| compound | case | functional | remark | molecular adsorption energy (negative if bound) [eV] |
|---|---|---|---|---|
| bare Cu(111) surface | RuO4 adsorbed on a full inhibitor layer of thiophene (bound by thiophene → C4H3S* + ½ H2; 4.7 per nm²), less one molecule per cell,, 1.48 nm² cell | r²SCAN+rVV10 | not checked against measurements | -3.70 |